Calculated properties

Compound & Symmetry & Functional & G-modulus [GPa] & Young's modulus [GPa] \\
\hline
Ta2CoRu & Fm-3m & r²SCAN & 70 & 192 \\